DFT results

r²SCAN gives V2NiPd5 (space group I4/mmm) (remark: doubtful) a density of 10.21 g/cm³, a mean distance to the nearest neighbour of 2.702 Å, a lattice constant a of 5.453 Å, a lattice constant c of 7.574 Å, a mean distance from Pd to its 12 nearest neighbours of 2.710 Å and a mean distance from Ni to its 12 nearest neighbours of 2.710 Å.

PBEsol gives Cs3TaS4 (space group I-43m) a calculated band gap of 2.67 eV.

r²SCAN gives Sr3N2 (space group C2/m) a formation energy of -0.63 eV per atom. As measured, Sr3N2 (phase not stated) has a formation enthalpy of -93.4 kcal/mol (298 K).

r²SCAN gives ZrTaTi2Si4 (space group Pm) a density of states within about 0.2 eV of the Fermi level of 0.436 states/eV per atom.

MACE-MPA-0 (machine-learned potential) predicts that Ga2In2As3Sb (space group Fmm2) has a bulk modulus of 51 GPa.

PET-OMat-S (machine-learned potential) gives TaW5Mo2 (space group I4/mmm) a volume of 16.3 Å³ per atom.

BEEF-vdW predicts that AgMgAsS4 (space group I-4) has a hole mass (harmonic mean over directions) of 1.444 m_e.

rVV10 gives Sc3SbSe2Te4 (space group R3m) a lowest optical phonon at the zone centre (negative if imaginary) of 16.76 cm⁻¹.

HSE06 predicts that SrBi2SnO6 (space group R3) (at 4 GPa) has a calculated smallest direct gap of 4.107 eV.

PBEsol gives Co3Al2B2 (space group Cmmm) a density of states within about 0.2 eV of the Fermi level of 0.645 states/eV per atom, a shear modulus (Hill average) of 98.64 GPa, a Young's modulus (Hill average) of 254.8 GPa, a Poisson's ratio (Hill average) of 0.292, a longitudinal speed of sound in a polycrystal of 7.316 km/s and a transverse speed of sound in a polycrystal of 3.966 km/s.

r2SCAN+rVV10 predicts that YSc3Al4Ge4 (space group Cm) has a calculated band gap of 0.00 eV.

PBEsol gives Hf3FeRh2 (space group P4/mmm) a transverse speed of sound in a polycrystal of 1.768 km/s and an elastic Debye temperature of 235.2 K.

r²SCAN predicts that Ti4LiCu (space group Cmmm) has a formation energy of 0.04 eV per atom.

SOGGA11-X gives P2SSe2 (space group C2/m) a calculated band gap of 2.27 eV.

PBEsol gives Cu3Ir4Sn2 (space group P-3m1) a volume of 14.5 Å³ per atom.

HSE06@PBE predicts that K2HgSnTe4 (space group I-42m) (on the lattice of Rb2HgSnTe4) has a calculated smallest direct gap of 1.440 eV.

rMS-RPBEl predicts that zinc-blende GaN (space group F-43m) (-2.4% biaxial strain in the (001) plane) has an energy relative to the unstrained cell of 10.56 meV/atom and a mean in-plane stress, positive in tension of -7.427 GPa.

rev-vdW-DF2 predicts that ordered Sb2S1.5Se0.5Te (space group R3m) has a calculated band gap of 0.16 eV.

optB88-vdW predicts that Sc2Si (space group Cmcm) has a calculated band gap of 0.00 eV.

PBEsol gives Y2Ni2GeSi (space group P-6m2) a density of 6.258 g/cm³, a mean distance to the nearest neighbour of 2.562 Å, a lattice constant a of 4.088 Å, a lattice constant c of 7.261 Å and a mean distance from the Y site to its 12 nearest neighbours of 2.977 Å.

r²SCAN predicts that SrCuIn2Sn (space group I4mm) has a resistivity times mean free path, ρλ (along c) of 51.79 10⁻¹⁶ Ω m².

r²SCAN gives tetragonal SiS2 (space group I-42d) (+1.6% biaxial strain in the (110) plane) an energy relative to the unstrained cell of 2.055 meV/atom and a mean in-plane stress, positive in tension of 0.972 GPa.

TM predicts that anti-ThCr2Si2-type Er2BiO2 (space group I4/mmm) has a density of states within about 0.2 eV of the Fermi level of 2.086 states/eV per atom, a spin polarisation near the Fermi level of -93.93 % and a largest spin moment on one atom of 2.777 μB.

PET-OMat-S (machine-learned potential) predicts that Cs2LiInCl6 (space group P-3m1) (+1.5% uniaxial strain along [1-100], other dimensions held) has a lowest optical phonon at the zone centre (negative if imaginary) of 26.35 cm⁻¹.